Relaxed structures from a DFT study of a Si vacancy near the interface of SiO2 on 4H-SiC(11-20)

They can include metastable forms and reference structures, such as a clean host or a free molecule. Learned potentials proposed many of the starting structures, and made any amorphous part.

A periodic cell (C80H4O57Si105, net moment 2 μB), relaxed in r2SCAN:
246
Lattice="10.6618 0 0 0 10.0772 0 0.455 0.5969 26.1351" pbc="T T T"
C 8.149 2.411 0.492
Si 2.766 0.17 0.631
C 2.83 2.084 0.577
Si 6.333 2.695 0.74
Si 4.6 5.241 0.734
Si 1.022 2.628 0.76
C 0.923 4.51 0.778
C 6.324 4.601 0.754
Si 9.904 5.312 0.791
C 10.09 7.145 0.779
C 4.654 7.19 0.786
C 1.025 9.517 0.767
Si 1.183 7.665 0.92
C 6.062 7.944 1.174
Si 9.014 2.722 2.143
C 5.493 1.925 2.215
Si 3.718 2.633 2.174
C 3.695 4.542 2.236
C 7.107 7.195 2.179
Si 8.985 7.744 2.212
C 3.611 9.599 2.23
Si 0.109 0.17 2.251
C 0.114 2.053 2.258
C 8.986 4.638 2.277
Si 1.902 5.141 2.293
Si 7.19 5.258 2.257
Si 3.675 7.707 2.315
Si 5.436 10.008 2.253
C 1.96 7.013 2.407
C 9.083 9.558 2.426
C 2.792 2.054 3.742
C 8.126 2.069 3.724
Si 2.778 0.164 3.783
Si 8.095 0.18 3.796
Si 6.344 2.644 3.763
Si 1.004 2.669 3.799
C 0.998 4.548 3.823
C 6.328 4.556 3.786
Si 4.558 5.187 3.796
Si 9.883 5.2 3.815
C 4.583 7.09 3.823
C 9.861 7.092 3.794
Si 0.991 7.707 3.842
Si 6.351 7.713 3.834
C 1.009 9.6 3.802
C 6.335 9.586 3.828
Si 0.11 0.156 5.337
Si 5.438 0.161 5.338
C 0.117 2.047 5.334
C 5.45 2.053 5.319
Si 3.671 2.676 5.303
Si 9.003 2.676 5.301
C 3.667 4.564 5.33
C 9 4.56 5.34
Si 1.89 5.192 5.349
Si 7.223 5.181 5.334
C 7.234 7.074 5.347
Si 3.667 7.714 5.342
Si 8.997 7.72 5.337
C 3.665 9.605 5.325
C 8.991 9.611 5.344
C 1.887 7.088 5.367
C 2.78 2.055 6.847
Si 2.776 0.161 6.863
Si 8.106 0.163 6.874
C 8.11 2.057 6.851
Si 1.002 2.678 6.875
Si 6.333 2.678 6.864
C 1.004 4.565 6.884
C 6.334 4.564 6.873
Si 4.559 5.197 6.868
Si 9.89 5.199 6.873
C 4.561 7.091 6.868
C 9.893 7.095 6.872
Si 1.005 7.719 6.891
Si 6.337 7.715 6.872
C 1 9.607 6.878
C 6.33 9.606 6.873
C 5.443 2.057 8.407
C 10.772 2.06 8.421
Si 3.665 2.68 8.39
Si 8.997 2.684 8.399
C 3.673 4.568 8.405
C 9.004 4.572 8.406
Si 1.898 5.201 8.418
Si 7.229 5.201 8.406
C 1.901 7.097 8.419
C 7.232 7.096 8.403
Si 3.675 7.719 8.4
Si 9.006 7.723 8.407
C 3.666 9.608 8.401
C 8.997 9.611 8.409
Si 5.442 10.239 8.408
Si 10.773 10.243 8.415
C 2.772 2.056 9.921
C 8.104 2.063 9.94
C 6.345 4.573 9.947
Si 4.569 5.201 9.941
Si 9.901 5.206 9.937
C 4.576 7.095 9.921
C 9.907 7.101 9.939
Si 6.35 7.725 9.935
C 6.331 9.614 9.944
Si 2.775 10.24 9.938
Si 8.107 10.244 9.943
Si 0.998 2.687 9.967
Si 6.329 2.685 9.952
C 1.014 4.574 9.959
Si 1.016 7.727 9.951
C 0.997 9.619 9.956
Si 3.691 7.714 11.448
C 5.43 2.068 11.498
C 10.759 2.081 11.532
Si 3.653 2.681 11.452
Si 8.989 2.692 11.477
C 3.683 4.563 11.476
C 9.021 4.58 11.471
Si 1.916 5.21 11.494
Si 7.244 5.208 11.478
C 1.917 7.104 11.477
C 7.268 7.105 11.459
Si 9.038 7.736 11.477
C 3.664 9.604 11.474
C 8.994 9.622 11.478
Si 5.429 10.253 11.476
Si 10.769 10.259 11.499
C 2.722 2.039 12.934
C 4.642 7.039 12.916
C 8.07 2.052 13.009
C 6.367 4.576 13.034
Si 4.586 5.164 13.018
Si 9.939 5.235 12.985
C 9.945 7.118 13.02
Si 1.064 7.748 13.027
Si 6.375 7.744 12.968
C 0.987 9.624 13.035
C 6.296 9.635 13.006
Si 2.753 10.237 13.006
Si 8.074 10.232 13.009
Si 1.004 2.728 13.085
Si 6.318 2.694 13.053
C 1.069 4.625 13.067
Si 3.855 7.688 14.413
Si 3.554 2.603 14.457
Si 8.96 2.738 14.454
C 9.028 4.618 14.492
Si 7.279 5.31 14.51
C 2.072 7.212 14.541
C 7.255 7.171 14.514
Si 9.014 7.71 14.545
C 3.715 9.53 14.488
C 8.979 9.565 14.492
Si 10.69 10.217 14.545
C 10.704 2.039 14.614
C 5.342 2.051 14.58
C 3.713 4.506 14.601
Si 1.982 5.333 14.616
Si 5.437 10.235 14.591
H 8.485 9.938 15.397
H 2.854 2.095 15.653
O 0.951 5.061 15.844
O 4.759 7.281 15.753
O 3.05 9.497 15.81
O 6.191 9.49 15.849
O 5.458 2.708 15.893
O 6.429 5.02 15.874
Si 10.006 5.323 15.93
O 9.696 6.933 15.87
O 0.551 9.451 15.895
O 0.305 2.439 16.025
O 8.416 2.356 15.97
Si 4.979 4.302 15.995
Si 6.295 7.844 15.982
Si 1.792 8.407 15.967
Si 9.64 2.824 16.957
O 9.577 4.443 17.234
O 1.756 7.575 17.34
O 4.35 4.656 17.427
O 6.969 7.548 17.43
O 9.593 2.089 18.357
Si 1.879 7.846 18.924
Si 7.248 8.19 18.904
Si 4.617 4.299 18.97
O 8.734 8.863 18.965
O 3.469 8.073 19.165
O 0.795 9.025 19.23
O 5.981 9.175 19.182
O 4.086 2.818 19.251
O 6.204 4.33 19.273
O 3.758 10.453 19.687
Si 9.321 2.126 19.943
O 3.834 5.322 19.92
O 1.528 6.574 19.868
Si 4.52 9.072 19.875
Si 10.008 9.244 19.925
O 7.212 7.114 20.095
Si 3.353 1.798 20.234
O 1.765 2.064 20.204
O 7.776 2.45 20.278
O 9.772 0.674 20.437
Si 6.913 3.769 20.62
O 10.202 3.232 20.72
Si 2.559 5.744 20.814
Si 1.036 3.028 21.279
O 7.823 4.921 21.265
O 10.084 8.394 21.294
O 1.773 4.461 21.387
O 4.685 8.671 21.435
Si 7.284 6.412 21.545
O 5.755 3.505 21.705
O 3.75 1.911 21.796
O 3.15 6.609 22.055
O 5.815 6.449 22.236
Si 4.518 7.402 22.43
Si 5.056 2.377 22.602
O 8.333 7.073 22.561
O 6.094 1.152 22.678
O 1.069 2.326 22.749
Si 9.239 8.395 22.658
O 8.283 9.704 22.744
Si 7.312 0.618 23.571
O 10.221 8.325 23.946
O 4.615 2.932 24.047
O 10.078 3.766 24.006
O 4.451 7.921 23.957
O 8.19 1.877 24.086
Si 0.906 3.145 24.133
O 2.275 4.032 24.314
O 7.621 4.476 24.357
Si 8.707 3.271 24.743
O 6.555 9.814 24.717
O 7.381 7.267 25.023
Si 3.676 3.695 25.122
Si 7.753 5.728 25.404
Si 4.053 8.415 25.435
Si 10.226 8.854 25.478
O 3.927 10.055 25.506
O 0.798 2.466 25.601
O 4.314 5.145 25.551
O 0.714 10.02 25.634
H 6.069 2.778 25.704
O 9.359 5.678 25.666
Si 7.301 8.767 25.695
O 2.564 7.796 25.765
O 8.762 9.474 25.787
H 1.897 5.516 26.043

A periodic cell (C80H4O57Si105, charge -4), relaxed in r2SCAN:
246
Lattice="10.6618 0 0 0 10.0772 0 0.455 0.5969 26.1351" pbc="T T T"
C 8.176 2.164 0.537
Si 2.793 0.179 0.611
C 2.848 2.116 0.592
Si 4.618 5.32 0.647
C 4.387 7.08 0.606
C 6.407 4.713 0.692
C 6.361 9.874 0.677
Si 8.091 0.252 0.752
Si 1.062 2.697 0.808
Si 6.378 2.798 0.757
C 0.978 4.583 0.795
Si 9.943 5.38 0.785
C 10.045 7.24 0.81
C 1.059 9.561 0.778
Si 1.161 7.706 0.902
Si 5.434 0.218 2.147
Si 9.053 2.799 2.125
Si 0.129 0.223 2.246
Si 3.737 2.75 2.182
C 3.728 4.614 2.217
Si 7.275 5.366 2.236
Si 3.777 7.742 2.16
C 3.664 9.671 2.19
C 0.15 2.111 2.291
C 5.481 2.143 2.281
C 9.052 4.668 2.267
Si 1.964 5.243 2.279
Si 9.017 7.809 2.27
C 9.028 9.717 2.259
C 1.993 7.104 2.395
C 7.378 7.141 2.373
Si 2.813 0.221 3.728
C 2.815 2.119 3.747
C 8.15 2.155 3.727
Si 4.613 5.27 3.741
Si 6.411 7.793 3.707
C 6.358 9.697 3.741
Si 8.123 0.258 3.754
Si 1.039 2.748 3.797
Si 6.366 2.775 3.771
C 1.043 4.626 3.821
C 6.375 4.645 3.783
Si 9.925 5.292 3.787
C 4.628 7.164 3.764
C 9.964 7.184 3.833
Si 1.059 7.778 3.831
C 1.042 9.672 3.792
Si 0.14 0.228 5.306
Si 5.483 0.233 5.272
C 0.14 2.123 5.338
C 5.479 2.128 5.327
Si 3.707 2.751 5.276
Si 9.027 2.764 5.276
C 3.71 4.638 5.312
C 9.032 4.648 5.332
Si 1.938 5.27 5.325
Si 7.255 5.298 5.292
Si 3.73 7.783 5.28
Si 9.027 7.793 5.312
C 3.705 9.676 5.296
C 9.023 9.69 5.316
C 1.954 7.162 5.371
C 7.254 7.185 5.351
Si 2.813 0.227 6.822
Si 8.135 0.234 6.834
C 2.807 2.124 6.839
C 8.136 2.13 6.845
Si 6.359 2.754 6.842
Si 4.596 5.271 6.834
Si 9.921 5.273 6.847
Si 6.374 7.792 6.846
C 6.361 9.682 6.85
Si 1.029 2.75 6.854
C 1.037 4.637 6.877
C 6.37 4.642 6.86
C 4.6 7.164 6.853
C 9.927 7.169 6.876
Si 1.044 7.787 6.862
C 1.033 9.677 6.864
Si 5.47 0.23 8.37
Si 10.8 0.23 8.387
C 5.466 2.125 8.4
C 10.796 2.124 8.414
Si 3.69 2.745 8.367
Si 9.02 2.751 8.375
C 3.701 4.634 8.393
C 9.032 4.638 8.398
Si 1.926 5.267 8.395
Si 7.256 5.272 8.383
C 1.929 7.162 8.415
C 7.261 7.165 8.405
Si 3.706 7.783 8.367
Si 9.033 7.789 8.388
C 3.694 9.673 8.384
C 9.023 9.679 8.394
Si 8.129 0.226 9.916
C 2.792 2.113 9.91
C 8.124 2.122 9.933
Si 1.018 2.745 9.945
Si 6.346 2.746 9.931
C 6.37 4.632 9.938
Si 4.592 5.257 9.919
Si 9.92 5.266 9.92
C 4.598 7.153 9.911
C 9.931 7.16 9.938
Si 1.041 7.785 9.933
Si 6.374 7.785 9.915
C 1.021 9.677 9.943
C 6.35 9.676 9.931
Si 2.799 10.295 9.912
C 1.035 4.632 9.951
Si 3.672 2.733 11.43
Si 3.707 7.766 11.428
C 5.447 2.12 11.488
C 10.775 2.132 11.52
Si 9.005 2.744 11.465
C 3.699 4.615 11.467
C 9.038 4.632 11.466
Si 1.933 5.263 11.479
Si 7.26 5.262 11.46
C 1.932 7.156 11.475
C 7.282 7.156 11.453
Si 9.051 7.79 11.462
C 3.679 9.655 11.468
C 9.01 9.676 11.465
Si 5.445 10.305 11.461
Si 10.785 10.311 11.472
C 2.733 2.084 12.919
C 4.65 7.088 12.91
C 8.084 2.096 13.008
Si 6.329 2.735 13.038
C 6.376 4.619 13.027
Si 4.595 5.21 13.005
Si 9.947 5.278 12.976
C 9.954 7.162 13.016
Si 1.074 7.793 13.018
Si 6.39 7.787 12.951
C 0.998 9.669 13.02
C 6.31 9.676 12.996
Si 2.768 10.282 12.997
Si 8.088 10.272 12.993
Si 1.015 2.775 13.065
C 1.081 4.672 13.059
Si 3.568 2.64 14.434
Si 3.852 7.73 14.403
Si 8.973 2.779 14.454
C 9.029 4.659 14.492
Si 7.273 5.344 14.506
C 7.26 7.203 14.501
C 2.072 7.253 14.548
Si 9.018 7.747 14.531
C 3.713 9.57 14.497
C 8.99 9.604 14.482
Si 10.701 10.262 14.519
C 5.353 2.079 14.557
C 10.719 2.083 14.599
C 3.722 4.541 14.598
Si 1.99 5.372 14.6
Si 5.444 10.268 14.573
H 8.499 9.982 15.386
H 2.879 2.129 15.635
O 4.757 7.309 15.739
O 0.957 5.099 15.831
O 3.064 9.508 15.84
O 6.194 9.512 15.835
O 5.474 2.724 15.882
O 6.411 5.049 15.872
Si 10.01 5.356 15.922
O 9.699 6.967 15.861
O 0.566 9.515 15.877
O 8.456 2.386 15.984
O 0.34 2.473 16.012
Si 4.972 4.308 16.002
Si 6.297 7.866 15.961
Si 1.779 8.443 15.989
Si 9.688 2.843 16.971
O 9.603 4.468 17.23
O 4.294 4.565 17.434
O 6.981 7.506 17.375
O 1.617 7.631 17.363
O 9.704 2.106 18.363
Si 4.483 4.073 18.964
Si 1.697 7.62 18.985
Si 7.07 7.919 18.958
O 5.83 8.962 19.139
O 3.724 2.69 19.22
O 6.053 3.856 19.207
O 3.279 7.89 19.23
O 8.545 8.47 19.302
O 0.553 8.6 19.541
O 3.696 10.297 19.592
O 1.468 6.177 19.695
Si 9.327 1.931 19.933
O 6.713 6.672 19.899
Si 4.383 8.883 19.862
O 3.858 5.149 19.97
O 7.758 2.179 20.152
Si 3.215 1.571 20.26
O 1.615 1.73 20.323
Si 9.79 8.931 20.306
O 9.703 10.537 20.33
Si 6.799 3.391 20.574
O 10.132 2.997 20.843
Si 2.496 5.508 20.773
O 7.58 4.638 21.178
O 1.774 4.187 21.337
Si 0.975 2.779 21.382
Si 6.976 6.118 21.42
O 4.579 8.498 21.404
O 5.728 2.986 21.672
O 3.675 1.601 21.799
O 9.769 8.431 21.785
O 2.946 6.494 21.971
O 5.552 6.187 22.204
O 8.114 6.875 22.164
Si 4.336 7.245 22.42
Si 4.938 2.041 22.712
O 1.097 2.171 22.871
O 5.824 0.785 23.101
Si 8.729 8.011 23.188
O 7.832 9.383 23.216
O 4.261 7.851 23.883
O 8.012 1.862 24.032
O 4.477 2.871 23.994
O 10.036 3.589 23.981
Si 7.129 10.558 24.049
O 10.101 8.173 24.114
Si 0.883 3.075 24.21
O 2.22 4.013 24.331
O 7.667 4.42 24.38
O 7.814 7.181 24.528
Si 8.656 3.169 24.769
Si 3.655 3.68 25.128
Si 7.89 5.784 25.295
Si 3.904 8.349 25.401
O 3.79 10.022 25.436
O 4.367 5.083 25.489
Si 10.249 8.962 25.49
O 6.419 10.248 25.491
O 2.332 7.834 25.632
O 0.857 10.034 25.596
O 9.052 10.058 25.586
O 0.783 2.489 25.704
H 6.061 2.888 25.75
O 9.487 5.555 25.658
H 1.958 5.572 26.056

A periodic cell (C80H4O57Si105, charge +1, net moment 1 μB), relaxed in r2SCAN:
246
Lattice="10.6618 0 0 0 10.0772 0 0.455 0.5969 26.1351" pbc="T T T"
C 8.135 2.382 0.505
Si 2.767 0.177 0.615
C 2.828 2.086 0.581
Si 6.325 2.689 0.744
Si 4.58 5.19 0.74
Si 1.014 2.626 0.754
C 0.921 4.509 0.775
C 6.317 4.582 0.754
Si 9.901 5.304 0.781
C 4.694 7.132 0.784
C 10.103 7.136 0.765
C 1.028 9.514 0.759
Si 1.195 7.665 0.911
C 6.125 7.63 1.065
Si 9.01 2.715 2.145
C 7.09 7.143 2.143
Si 0.104 0.169 2.241
Si 3.671 2.672 2.188
C 3.674 4.553 2.248
Si 8.992 7.74 2.187
C 3.634 9.61 2.219
C 5.46 2.024 2.269
C 0.109 2.051 2.256
C 8.986 4.632 2.274
Si 1.887 5.154 2.293
Si 7.19 5.207 2.271
Si 3.7 7.704 2.322
Si 5.331 0.194 2.435
C 1.977 7.029 2.4
C 9.07 9.556 2.411
C 2.778 2.061 3.75
C 8.118 2.08 3.728
Si 2.759 0.175 3.802
Si 8.104 0.195 3.791
Si 0.989 2.678 3.803
Si 6.35 2.687 3.811
C 0.992 4.558 3.821
C 6.323 4.572 3.805
Si 4.548 5.192 3.809
Si 9.879 5.205 3.816
C 4.579 7.095 3.828
C 9.858 7.098 3.778
Si 0.993 7.712 3.838
Si 6.331 7.714 3.819
C 1.003 9.604 3.792
C 6.333 9.6 3.803
Si 0.107 0.167 5.34
C 0.111 2.057 5.336
C 5.445 2.063 5.332
Si 3.662 2.688 5.317
Si 9 2.688 5.312
C 3.661 4.573 5.334
C 8.996 4.573 5.34
Si 7.223 5.2 5.347
C 7.232 7.096 5.324
Si 9 7.731 5.331
C 3.662 9.615 5.325
C 8.988 9.622 5.335
Si 5.43 0.176 5.365
Si 1.883 5.201 5.355
C 1.882 7.097 5.363
Si 3.66 7.722 5.353
Si 2.769 0.172 6.875
Si 8.108 0.176 6.879
C 2.775 2.064 6.851
C 8.107 2.068 6.853
Si 0.996 2.689 6.884
Si 6.332 2.692 6.882
C 1 4.575 6.884
C 6.332 4.579 6.874
Si 4.555 5.207 6.878
Si 9.887 5.21 6.879
C 4.559 7.102 6.867
C 9.888 7.106 6.865
Si 1 7.728 6.894
Si 6.334 7.725 6.872
C 0.996 9.617 6.874
C 6.332 9.614 6.871
C 5.44 2.068 8.412
C 10.769 2.07 8.422
Si 3.661 2.691 8.4
Si 8.995 2.695 8.408
C 3.67 4.578 8.407
C 9.002 4.582 8.406
Si 1.894 5.211 8.425
Si 7.227 5.212 8.415
C 1.898 7.107 8.415
C 7.23 7.106 8.396
Si 3.672 7.729 8.406
Si 9.005 7.733 8.409
C 3.664 9.618 8.401
C 8.995 9.621 8.406
Si 5.438 10.252 8.416
Si 10.77 10.254 8.421
C 2.769 2.065 9.923
C 8.102 2.073 9.941
C 6.342 4.583 9.948
Si 4.567 5.211 9.948
Si 9.899 5.216 9.943
C 4.574 7.104 9.919
C 9.905 7.111 9.935
Si 6.348 7.734 9.937
C 6.329 9.624 9.942
Si 2.772 10.251 9.945
Si 8.106 10.255 9.948
Si 0.996 2.697 9.975
Si 6.327 2.696 9.961
C 1.011 4.583 9.96
Si 1.014 7.737 9.955
C 0.995 9.629 9.955
C 5.428 2.077 11.499
C 10.757 2.09 11.533
Si 3.652 2.691 11.459
Si 8.988 2.702 11.483
C 3.68 4.572 11.478
C 9.019 4.589 11.472
Si 1.914 5.219 11.499
Si 7.243 5.218 11.484
C 1.914 7.113 11.475
C 7.266 7.114 11.456
Si 3.688 7.723 11.452
Si 9.036 7.745 11.48
C 3.663 9.613 11.474
C 8.993 9.632 11.477
Si 5.427 10.263 11.481
Si 10.766 10.268 11.504
C 2.72 2.048 12.936
C 4.64 7.048 12.915
C 8.069 2.061 13.01
C 6.366 4.585 13.035
Si 4.585 5.172 13.023
Si 9.938 5.245 12.989
C 9.942 7.127 13.019
Si 1.062 7.756 13.03
Si 6.373 7.753 12.97
C 0.985 9.633 13.036
C 6.294 9.644 13.005
Si 2.751 10.246 13.01
Si 8.072 10.241 13.013
Si 1.003 2.737 13.09
Si 6.317 2.703 13.058
C 1.067 4.633 13.068
Si 3.853 7.696 14.414
Si 3.552 2.611 14.462
Si 8.958 2.747 14.457
C 9.026 4.627 14.494
Si 7.278 5.319 14.514
C 2.07 7.22 14.539
C 7.254 7.179 14.512
Si 9.012 7.718 14.547
C 3.713 9.539 14.489
C 8.977 9.573 14.493
Si 10.688 10.226 14.55
C 10.703 2.047 14.616
C 5.34 2.059 14.582
C 3.711 4.515 14.603
Si 1.981 5.342 14.62
Si 5.435 10.244 14.595
H 8.482 9.947 15.397
H 2.851 2.101 15.655
O 0.949 5.069 15.846
O 4.758 7.288 15.751
O 3.048 9.505 15.81
O 6.19 9.498 15.848
O 5.457 2.716 15.894
O 6.427 5.029 15.876
Si 10.004 5.331 15.934
O 9.694 6.941 15.87
O 0.55 9.455 15.897
O 0.303 2.448 16.026
O 8.413 2.363 15.971
Si 4.978 4.31 15.998
Si 6.293 7.852 15.98
Si 1.791 8.413 15.969
Si 9.637 2.831 16.958
O 9.574 4.45 17.237
O 1.766 7.572 17.336
O 4.347 4.657 17.43
O 6.97 7.555 17.426
O 9.591 2.09 18.355
Si 1.894 7.842 18.919
Si 7.256 8.197 18.896
Si 4.618 4.282 18.967
O 8.745 8.865 18.955
O 4.115 2.787 19.238
O 3.488 8.053 19.16
O 0.815 9.028 19.22
O 5.991 9.183 19.186
O 6.203 4.325 19.278
O 3.736 10.431 19.706
Si 9.321 2.119 19.939
O 3.822 5.281 19.933
O 1.537 6.576 19.872
Si 4.528 9.064 19.87
Si 10.025 9.247 19.906
O 7.224 7.116 20.085
Si 3.354 1.792 20.224
O 1.772 2.086 20.191
O 7.773 2.431 20.282
O 9.784 0.671 20.434
Si 6.918 3.757 20.615
O 10.195 3.228 20.722
Si 2.556 5.735 20.818
Si 1.031 3.033 21.27
O 7.836 4.907 21.253
O 10.104 8.393 21.275
O 1.751 4.471 21.411
O 4.702 8.66 21.432
Si 7.304 6.4 21.524
O 5.774 3.497 21.721
O 3.748 1.918 21.791
O 3.166 6.594 22.058
O 5.84 6.44 22.233
Si 4.537 7.385 22.413
O 8.368 7.044 22.54
Si 5.056 2.368 22.595
Si 9.259 8.373 22.63
O 6.084 1.132 22.681
O 1.064 2.315 22.741
O 8.277 9.666 22.747
Si 7.305 0.588 23.554
O 10.243 8.309 23.924
O 10.065 3.739 24.019
O 4.475 7.903 23.951
O 8.189 1.828 24.104
O 4.616 2.909 24.053
Si 0.899 3.127 24.123
O 2.265 4.02 24.314
O 7.605 4.418 24.367
Si 8.703 3.223 24.746
O 6.548 9.784 24.716
O 7.374 7.211 24.943
Si 3.667 3.679 25.107
Si 7.747 5.687 25.382
Si 4.077 8.401 25.417
O 4.305 5.127 25.549
Si 10.249 8.834 25.45
O 3.949 10.04 25.521
O 0.798 2.453 25.601
Si 7.329 8.709 25.615
O 0.724 10.01 25.622
H 6.033 2.727 25.748
O 9.347 5.666 25.665
O 2.595 7.789 25.775
O 8.769 9.425 25.765
H 1.891 5.513 26.036

A periodic cell (C80H4O57Si105), relaxed in r2SCAN:
246
Lattice="10.6618 0 0 0 10.0772 0 0.455 0.5969 26.1351" pbc="T T T"
C 8.152 2.394 0.503
Si 2.765 0.17 0.63
C 2.831 2.084 0.579
Si 6.333 2.687 0.745
Si 4.601 5.239 0.735
Si 1.024 2.63 0.762
C 0.925 4.511 0.778
C 6.326 4.594 0.756
Si 9.904 5.311 0.791
C 10.088 7.145 0.777
C 4.653 7.188 0.786
C 1.022 9.517 0.765
Si 1.181 7.666 0.92
C 6.061 7.942 1.172
Si 9.015 2.72 2.147
Si 0.107 0.174 2.248
C 5.492 1.924 2.219
Si 3.717 2.634 2.176
C 3.695 4.543 2.237
C 7.106 7.195 2.177
Si 8.981 7.75 2.205
C 3.61 9.599 2.229
C 0.116 2.056 2.26
C 8.987 4.638 2.278
Si 1.902 5.143 2.293
Si 7.191 5.257 2.258
Si 3.675 7.708 2.315
Si 5.436 10.009 2.253
C 1.959 7.015 2.407
C 9.076 9.571 2.413
C 2.792 2.055 3.744
C 8.126 2.072 3.728
Si 2.776 0.165 3.782
Si 8.093 0.184 3.794
Si 6.344 2.646 3.765
Si 1.004 2.673 3.8
C 0.998 4.552 3.823
C 6.328 4.558 3.787
Si 4.557 5.189 3.796
Si 9.883 5.204 3.814
C 4.582 7.091 3.822
C 9.859 7.098 3.791
Si 0.99 7.71 3.841
Si 6.35 7.714 3.833
C 1.006 9.603 3.8
C 6.335 9.587 3.827
Si 0.109 0.158 5.336
Si 5.438 0.163 5.338
C 0.117 2.049 5.335
C 5.45 2.055 5.32
Si 3.671 2.678 5.304
Si 9.003 2.68 5.303
C 3.666 4.565 5.33
C 9 4.564 5.34
Si 1.89 5.195 5.349
Si 7.223 5.183 5.335
C 7.234 7.076 5.346
Si 3.667 7.716 5.341
Si 8.996 7.723 5.336
C 3.664 9.606 5.324
C 8.99 9.614 5.341
C 1.886 7.091 5.366
C 2.78 2.057 6.848
Si 2.776 0.163 6.863
Si 8.105 0.166 6.873
C 8.11 2.059 6.852
Si 1.001 2.68 6.876
Si 6.333 2.68 6.865
C 1.004 4.567 6.884
C 6.334 4.566 6.873
Si 4.559 5.198 6.868
Si 9.89 5.201 6.873
C 4.56 7.093 6.868
C 9.892 7.098 6.871
Si 1.004 7.721 6.89
Si 6.336 7.717 6.872
C 0.999 9.61 6.877
C 6.33 9.608 6.873
C 5.443 2.059 8.408
C 10.772 2.062 8.422
Si 3.665 2.681 8.391
Si 8.997 2.686 8.4
C 3.673 4.57 8.405
C 9.004 4.574 8.406
Si 1.898 5.203 8.418
Si 7.229 5.203 8.406
C 1.9 7.099 8.418
C 7.232 7.098 8.403
Si 3.675 7.721 8.4
Si 9.006 7.725 8.406
C 3.665 9.609 8.401
C 8.996 9.613 8.408
Si 5.442 10.241 8.407
Si 10.772 10.245 8.415
C 2.772 2.057 9.922
C 8.104 2.064 9.941
C 6.345 4.574 9.947
Si 4.569 5.202 9.941
Si 9.901 5.208 9.937
C 4.576 7.096 9.921
C 9.907 7.103 9.938
Si 6.35 7.726 9.935
C 6.33 9.616 9.944
Si 2.774 10.242 9.938
Si 8.107 10.246 9.943
Si 0.998 2.688 9.968
Si 6.329 2.686 9.952
C 1.014 4.575 9.959
Si 1.016 7.729 9.95
C 0.997 9.62 9.956
Si 3.691 7.715 11.448
C 5.43 2.069 11.498
C 10.759 2.082 11.532
Si 3.653 2.682 11.453
Si 8.989 2.693 11.478
C 3.683 4.564 11.477
C 9.021 4.581 11.471
Si 1.916 5.211 11.494
Si 7.244 5.21 11.478
C 1.916 7.105 11.477
C 7.268 7.106 11.459
Si 9.038 7.737 11.477
C 3.664 9.605 11.474
C 8.994 9.624 11.477
Si 5.429 10.254 11.476
Si 10.768 10.26 11.499
C 2.722 2.04 12.934
C 4.641 7.04 12.916
C 8.071 2.053 13.009
C 6.367 4.577 13.034
Si 4.586 5.165 13.018
Si 9.939 5.237 12.985
C 9.944 7.119 13.02
Si 1.064 7.749 13.027
Si 6.375 7.745 12.968
C 0.987 9.625 13.035
C 6.296 9.636 13.006
Si 2.753 10.238 13.006
Si 8.074 10.233 13.009
Si 1.004 2.729 13.085
Si 6.318 2.695 13.053
C 1.069 4.626 13.067
Si 3.855 7.689 14.413
Si 3.554 2.604 14.458
Si 8.959 2.739 14.455
C 9.027 4.619 14.492
Si 7.279 5.311 14.51
C 2.071 7.213 14.54
C 7.255 7.172 14.514
Si 9.014 7.711 14.545
C 3.715 9.531 14.488
C 8.979 9.566 14.492
Si 10.69 10.218 14.545
C 10.704 2.04 14.614
C 5.341 2.052 14.581
C 3.713 4.508 14.602
Si 1.982 5.334 14.616
Si 5.437 10.236 14.591
H 8.485 9.939 15.397
H 2.854 2.096 15.654
O 0.95 5.062 15.844
O 4.759 7.282 15.753
O 3.049 9.498 15.81
O 6.191 9.491 15.849
O 5.458 2.709 15.894
O 6.429 5.021 15.874
Si 10.005 5.324 15.93
O 9.695 6.934 15.87
O 0.551 9.451 15.895
O 0.305 2.44 16.026
O 8.416 2.357 15.971
Si 4.979 4.303 15.995
Si 6.294 7.845 15.982
Si 1.791 8.408 15.967
Si 9.64 2.825 16.958
O 9.577 4.444 17.235
O 1.757 7.574 17.339
O 4.35 4.656 17.427
O 6.968 7.548 17.431
O 9.594 2.09 18.357
Si 1.881 7.845 18.923
Si 7.249 8.19 18.903
Si 4.618 4.297 18.97
O 8.735 8.864 18.961
O 4.088 2.815 19.248
O 3.471 8.072 19.163
O 0.797 9.024 19.228
O 5.982 9.176 19.184
O 6.205 4.327 19.273
O 3.758 10.451 19.694
Si 9.322 2.124 19.944
O 3.834 5.318 19.921
O 1.531 6.573 19.868
Si 4.522 9.07 19.876
Si 10.009 9.243 19.922
O 7.216 7.116 20.096
Si 3.354 1.798 20.235
O 1.766 2.064 20.203
O 7.777 2.447 20.279
O 9.775 0.672 20.436
Si 6.915 3.768 20.62
O 10.203 3.23 20.722
Si 2.56 5.742 20.815
Si 1.037 3.026 21.28
O 7.826 4.92 21.262
O 10.083 8.39 21.289
O 1.773 4.46 21.388
O 4.688 8.667 21.435
Si 7.287 6.41 21.544
O 5.759 3.505 21.707
O 3.751 1.916 21.797
O 3.152 6.605 22.055
O 5.818 6.447 22.236
Si 4.52 7.399 22.43
Si 5.058 2.377 22.604
O 8.337 7.067 22.563
O 6.095 1.151 22.678
O 1.071 2.323 22.75
Si 9.241 8.39 22.655
O 8.281 9.697 22.738
Si 7.31 0.608 23.569
O 10.228 8.323 23.94
O 4.617 2.932 24.049
O 10.076 3.755 24.009
O 4.45 7.917 23.957
O 8.191 1.862 24.092
Si 0.907 3.141 24.135
O 2.276 4.03 24.314
O 7.621 4.46 24.365
Si 8.709 3.255 24.749
O 6.55 9.8 24.71
O 7.376 7.254 25.022
Si 3.676 3.694 25.123
Si 7.753 5.718 25.405
Si 4.051 8.413 25.435
Si 10.227 8.851 25.473
O 3.926 10.054 25.506
O 0.801 2.464 25.604
O 4.315 5.144 25.552
O 0.71 10.02 25.632
H 6.071 2.767 25.709
O 9.36 5.671 25.667
Si 7.298 8.757 25.69
O 2.562 7.796 25.765
O 8.758 9.462 25.775
H 1.897 5.518 26.043
